Calculated properties

HSE06//r²SCAN+rVV10 run on hydroxylated α-Al2O3(0001), with 15.3 bridging OH per nm², after replacing 5.1 OH per nm² by Br, removal of one surface atom as AlBr3(g), 1.37 nm² cell (remark: not checked against measurements; a rebuilt layer, which a real surface needn't reach; an upper bound) finished: ΔE_rem (minimum over sites found, any ligands supplied by the surface) = 1.75 eV
RPBE//r²SCAN+rVV10 run on initially bare Co(0001), after adsorbing 9.5 Cl per nm², removal of one surface atom as CoCl3(g), 0.63 nm² cell (remark: not checked against measurements; an upper bound; its electronic state is in doubt) finished: ΔE_rem (minimum over sites found, any ligands supplied by the surface) = 1.64 eV
rev-vdW-DF2//r²SCAN+rVV10 run on clean p(2×2)-reconstructed Ge(100) surface with asymmetric (buckled) dimers after uptake of 7.8 Cl atoms/nm², removal of one surface atom as GeCl2(g), A = 1.28 nm² per surface cell (remark: not checked against measurements; a rebuilt layer, which a real surface needn't reach; an upper bound) finished: ΔE_rem (minimum over sites found, any ligands supplied by the surface) = 0.65 eV
HSE06//r²SCAN+rVV10 run on Si0.5Ge0.5(100) p(2×2) buckled-dimer surface with 8.2 Br atoms nm⁻² adsorbed on the initially clean surface, removal of one surface atom as GeBr4(g), A = 1.23 nm² per surface cell (remark: not checked against measurements; a rebuilt layer, which a real surface needn't reach; an upper bound; one random arrangement of the alloy) finished: ΔE_rem (minimum over sites found, any ligands supplied by the surface) = 3.62 eV
r²SCAN+rVV10 run on initially bare Ag(111), after adsorbing 1.2 S per nm², removal of one surface atom as Ag(g), 0.86 nm² cell (remark: not checked against measurements; an upper bound) finished: ΔE_rem (minimum over sites found, any ligands supplied by the surface) = 3.46 eV
RPBE//r²SCAN+rVV10 run on restructured clean m-ZrO2(001) after adsorption of 11.2 HCl molecules per nm², removal of one surface atom as H2O(g), A = 1.07 nm² per surface cell (remark: not checked against measurements; a rebuilt layer, which a real surface needn't reach; an upper bound) finished: ΔE_rem (minimum over sites found, any ligands supplied by the surface) = 0.49 eV
HSE06//r²SCAN+rVV10 run on diamond(100)-(2×1), with one H on each dimer atom, after adsorbing 7.9 O per nm², removal of one surface atom as C(g), A = 1.01 nm² per surface cell (remark: not checked against measurements; an upper bound) finished: ΔE_rem (minimum over sites found, any ligands supplied by the surface) = 10.53 eV
r²SCAN+rVV10 run on S-covered Nb(110) at a coverage of 4.3 S atoms/nm², starting from the clean surface, removal of one surface atom as Nb(g), A = 0.92 nm² per surface cell (remark: not checked against measurements; an upper bound) finished: ΔE_rem (minimum over sites found, any ligands supplied by the surface) = 7.98 eV
r²SCAN+rVV10 run on HCl-covered 4H-SiC(11-20) (0.9 HCl per nm², starting from the bare surface), removal of one surface atom as SiCl(g), A = 1.07 nm² per surface cell (remark: not checked against measurements; an upper bound) finished: ΔE_rem (minimum over sites found, any ligands supplied by the surface) = 8.97 eV
r²SCAN+rVV10 run on surface formed by adsorbing HCl on bare GaAs(110) at an areal density of 4.4 nm⁻², removal of one surface atom as AsCl3(g), A = 1.35 nm² per surface cell (remark: not checked against measurements; an upper bound) finished: ΔE_rem (minimum over sites found, any ligands supplied by the surface) = 6.29 eV
rev-vdW-DF2//r²SCAN+rVV10 run on Si(111), with one H on each top Si atom, after adsorbing 3.5 HCl per nm², removal of one surface atom as SiCl4(g), 1.15 nm² cell (remark: not checked against measurements; a rebuilt layer, which a real surface needn't reach; an upper bound) finished: ΔE_rem (minimum over sites found, any ligands supplied by the surface) = 4.61 eV
RPBE//r²SCAN+rVV10 run on rearranged NH2/NH-terminated amorphous Si3N4 after adsorption of 5.2 HF/nm², removal of one surface atom as NH3(g), A = 1.16 nm² per surface cell (remark: not checked against measurements; a rebuilt layer, which a real surface needn't reach; an upper bound; one patch of a glass that a learned potential made; the starting surface has a lower form) finished: ΔE_rem (minimum over sites found, any ligands supplied by the surface) = 0.14 eV
RPBE//r²SCAN+rVV10 run on Br-covered W(110) at a coverage of 7.1 Br atoms/nm², starting from the clean surface, removal of one surface atom as W(g), A = 0.85 nm² per surface cell (remark: not checked against measurements; an upper bound) finished: ΔE_rem (minimum over sites found, any ligands supplied by the surface) = 8.43 eV
rev-vdW-DF2//r²SCAN+rVV10 run on initially bare (100) surface of ZrN after replacing 7.2 N per nm² with 3 F each, removal of one surface atom as NF3(g), A = 0.84 nm² per surface cell (remark: not checked against measurements; a rebuilt layer, which a real surface needn't reach; an upper bound) finished: ΔE_rem (minimum over sites found, any ligands supplied by the surface) = 17.51 eV
rev-vdW-DF2//r²SCAN+rVV10 run on hydroxylated MgO(111), with 13.1 bridging OH per nm², after replacing 13.1 OH per nm² by Br, removal of one surface atom as MgBr2(g), 0.92 nm² cell (remark: not checked against measurements; a rebuilt layer, which a real surface needn't reach; an upper bound) finished: ΔE_rem (minimum over sites found, any ligands supplied by the surface) = 2.31 eV
r²SCAN+rVV10 run on F-covered GaN(0001) having three F atoms for each four uppermost Ga, at an adsorbed HF coverage of 7.6 nm⁻², removal of one surface atom as GaF3(g), A = 1.05 nm² per surface cell (remark: not checked against measurements; a rebuilt layer, which a real surface needn't reach; an upper bound; the polar slab has an unscreened field) finished: ΔE_rem (minimum over sites found, any ligands supplied by the surface) = 2.75 eV